Crystal  Space group  System  Theory  Formation energy for EF in the middle of the band gap [eV]
InGa₂N₃ (indium gallium nitride)  Cmc2₁  antisite In on the Ga sublattice (In_Ga), in equilibrium with the phases into which the crystal would decompose  r²SCAN with HSE06 band edges  0.39